DFT results

Crystal & Space group & System & Method & Calculated energy band gap [eV] \\
\hline
Gd$_6$Cu$_2$ZnAg$_3$ & I4mm & - & hybrid DFT (HSE06) & 0.00 \\
V$_2$Re$_7$ & P-3m1 & ε$_{biax}$ = -0.8% in the (0001) plane & hybrid DFT (HSE06) & 0.00 \\
CoCuIn & I4mm & - & hybrid DFT (HSE06) & 0.00 \\
Sc$_3$In$_2$Ga$_2$N$_7$ & R3m & - & DFT (PBEsol) & 1.59 \\